| crystal | space group | system | theory | remark | result |
|---|---|---|---|---|---|
| RuGaO4 | - | (001) film, about 8 Å thick ({101} on the underlying tetragonal axes), with Se for the outermost O | hybrid DFT (HSE06) | - | calculated band gap 0.00 eV |
| Ta8Zn | - | (110)-oriented film, approximately 14 Å thick, with Zr on the outermost Ta sites | DFT (r2SCAN) | - | density of states within about 0.2 eV of the Fermi level 1.117 states/eV per atom |
| In3Ga3N5As | Cm | - | PET-OMat-S (machine-learned potential) | - | bulk modulus 102 GPa |
| AgHg2InS4 | Cm | - | DFT-PBEsol | - | lowest optical phonon at the zone centre (negative if imaginary) 23.54 cm⁻¹ |
| Li2SrAg2P2 | R-3m | (10-11) surface, 7.4 Å film | DFT (r2SCAN) | - | surface energy 1.05 J/m² |
| Co2NiCu | P3m1 | (11-20) surface, 7.4 Å thick layer | DFT (r2SCAN) | - | net magnetic moment 1.10 μB per atom |
| MgPd8 | I4/mmm | - | r²SCAN+SOC | - | volume 15.0 Å³ per atom |
| magnesium orthosilicate | P-3m1 | gold replacing silicon (Au_Si), substituted fraction x = 1/6 | r²SCAN+rVV10 | doubtful: it includes the strain energy of another functional's geometry | substitution energy 11.26 eV |